Task: estimate the DFT (r2SCAN) result for cubic CsInMoS4 (F-43m, #216).
Answer: direction-averaged hole mass m_h (harmonic mean) 0.709 m0

Q: What does DFT (PBEsol) give for tetragonal Cd2SSe (P-4m2, #115) (ε_biax = +4.5% in the (001) plane, all other strains zero) (remark: doubtful)?
A: The energy relative to the unstrained structure is 34.13 meV/atom.

Q: What does DFT (PBE) give for orthorhombic CoPdF4 (Cmmm, #65) (remark: doubtful)?
A: The electronic density of states near the Fermi level (within about 0.2 eV) is 1.168 states/eV per atom and the near-E_F spin polarization is -55.48 %.

Q: What does DFT (PBEsol) give for monoclinic BaPI (Cc, #9) (+1.2% (100) biaxial strain)?
A: The distance from barium to the furthest atom in its first coordination sphere is 3.473 Å and the ε_zz (z normal to the (100) plane) is -1.474 %.

Task: estimate the DFT (PBE) result for rhombohedral BaSr2P2O8 (R-3m, #166).
Answer: direction-averaged hole mass m_h (harmonic mean) 2.063 m0

Task: estimate the HSE06@PBE result for tetragonal ZnGaAlSe4 (I-4, #82) (under 2 GPa).
Answer: computed smallest valence-to-conduction band gap at the same k-point 3.017 eV

Q: What does AM05 give for Ta (Im-3m) (+3.38% shear strain between [110] and [001])?
A: The electronic density of states near the Fermi level (within about 0.2 eV) is 1.300 states/eV per atom, the ⟨v_F⟩ is 6.105 10⁵ m/s, the energy relative to the unstrained structure is 5.162 meV/atom and the shearing stress (τ) is 2.819 GPa.

Task: estimate the DFT (PBEsol) result for monoclinic GaAlO3 (Cm, #8) (+1.5% (001) biaxial strain).
Answer: distance from oxygen to the furthest atom in its first coordination sphere 2.069 Å and ε_zz (z normal to the (001) plane) -0.837 %

Q: What does SevenNet-0 (machine-learned potential) give for In5P3Sb2 (I-4m2)?
A: The mean atomic volume is 30 A^3/atom.

Task: estimate the hybrid DFT (HSE06) result for monoclinic Sn5Si3 (Cm, #8).
Answer: computed bandgap 0.2 eV

Task: estimate the MACE-MPA-0 (machine-learned potential) result for orthorhombic HfNbSi2 (Pmmn, #59).
Answer: formation energy -0.4 eV/atom

Q: What does LAK give for orthorhombic W2MoSe9 (Cmmm, #65)?
A: The electronic density of states near the Fermi level (within about 0.4 eV) is 0.696 states/eV per atom.

Task: estimate the optB86b-vdW result for Sr3Fe2O5 (Immm).
Answer: magnetic moment 0.5 Bohr magnetons per atom

Q: What does PBE+D3(BJ) give for orthorhombic InB7P8 (Pmm2, #25) (under 6 GPa)?
A: The mean atomic volume is 14 A^3/atom.

Q: What does MS2 give for tetragonal Sr2TiHfO6 (P4/mmm, #123) (remark: doubtful: it includes the strain energy of another functional's geometry)?
A: The formation energy is -3.4 eV/atom.

Q: What does PET-OMat-S (machine-learned potential) give for monoclinic HfSnS3O (Cm, #8) (uniaxial strain ε = +1.2% along [010])?
A: The energy relative to the unstrained structure is 1.016 meV/atom and the uniaxial tensile stress (negative in compression) is 1.290 GPa.

Task: estimate the GW (G0W0@PBE) result for orthorhombic MgZnF4 (Cmmm, #65).
Answer: computed smallest valence-to-conduction band gap at the same k-point 9.163 eV

Q: What does SevenNet-l3i5 (machine-learned potential) give for orthorhombic GeH2 (germylene) (P2_12_12_1, #19) (remark: doubtful: it includes the strain energy of another functional's geometry)?
A: The formation energy is 0.4 eV/atom.

Task: estimate the RPBE result for orthorhombic ScAlN2 (Pna2_1, #33).
Answer: total energy with respect to the P3m1 structure -68.18 meV/atom

Task: estimate the DFT (PBE) result for Co6SnGeSi (P-6).
Answer: formation energy -0.1 eV/atom

Task: estimate the DFT (PBEsol) result for monoclinic TiNbMo2N4 (Cm, #8) (under 3 GPa).
Answer: computed bandgap 0.0 eV

Task: estimate the DFT (PBE) result for trigonal Ga3NAs2 (P3m1, #156).
Answer: mean atomic volume 20 A^3/atom

Q: What does DFT (PBEsol) give for rhombohedral Sc3GaN4 (R-3m, #166) (-2.4% (0001) biaxial strain)?
A: The mean atomic volume is 10 A^3/atom.

Q: What does DFT (PBEsol) give for a sheet of GaP (gallium phosphide)?
A: The computed bandgap is 0.0 eV.